DFT results

r2SCAN gives Hf2Si (I4/mcm) a shear modulus of 109 GPa and a tensile modulus of 263 GPa. r²SCAN+U predicts that triclinic K2Cu3(SeO3)4 (P-1, #2) has a shear modulus of 18 GPa and a tensile modulus of 44 GPa. PBEsol predicts that orthorhombic Hf3RhO (Cmcm, #63) has a shear modulus of 85 GPa and a tensile modulus of 221 GPa. PBEsol gives monoclinic KTlSc4Te8 (C2/m, #12) a shear modulus of 13 GPa and a tensile modulus of 32 GPa. r²SCAN+rVV10 gives orthorhombic K2AgAu (Pmma, #51) a shear modulus of 8 GPa and a tensile modulus of 22 GPa. r2SCAN gives orthorhombic Ag3SnGe4P6 (Fmm2, #42) a shear modulus of 39 GPa and a tensile modulus of 98 GPa. r2SCAN gives hexagonal Li3W2N4 (P-6m2, #187) a shear modulus of 109 GPa and a tensile modulus of 266 GPa. r2SCAN predicts that Cs2RbH3 (P-3m1) has a shear modulus of 10 GPa and a tensile modulus of 24 GPa.